With DFT-HSE06, we obtain for a Si self-interstitial (Si_i) in alpha-quartz SiO2 in No. 154 (charge +1, spin 1/2, about C1 symmetry, nucleus: O with 2 Si at 1.59 to 1.60 Å, part of the defect, 3.18 Å from the atom with the most spin) (remark: the state is in doubt) a principal ¹⁷O hyperfine value (smallest in size) of -3.60 MHz, a principal ¹⁷O hyperfine value (middle in size) of -4.30 MHz, a principal ¹⁷O hyperfine value (largest in size) of -11.9 MHz and a core-polarization part of the isotropic ¹⁷O hyperfine coupling of 1.60 MHz.
Calculations on the N interstitial (N_i) in monoclinic HfO2 (charge +2, spin 1/2, about C1 symmetry, nucleus: O with 1 N at 1.36 Å and 3 Hf at 2.24 to 2.42 Å, 1.36 Å from the atom with the most spin) with DFT-HSE06 yield a principal ¹⁷O hyperfine value (smallest in size) of 6.28 MHz, a principal ¹⁷O hyperfine value (middle in size) of 8.73 MHz, a principal ¹⁷O hyperfine value (largest in size) of -58.1 MHz and a core-polarization part of the isotropic ¹⁷O hyperfine coupling of 15.5 MHz.
With DFT-HSE06, we obtain for an Al vacancy (V_Al) in sapphire (Al2O3) (charge +2, spin 3/2, about C1 symmetry, nucleus: O with 4 Al at 1.86 to 2.06 Å, 2.29 Å from the atom with the most spin) (remark: a lower, rearranged state exists; the state is in doubt) a principal ¹⁷O hyperfine value (smallest in size) of -2.90 MHz, a principal ¹⁷O hyperfine value (middle in size) of -2.97 MHz, a principal ¹⁷O hyperfine value (largest in size) of -28.4 MHz and a core-polarization part of the isotropic ¹⁷O hyperfine coupling of 6.94 MHz.